Calculated properties

- ZnSnI4Br2, 2D sheet: rSCAN (remark: doubtful: it includes the strain energy of another functional's geometry) mixing energy relative to isostructural ZnSnBr6 and ZnSnI6 sheets 4.765 meV/atom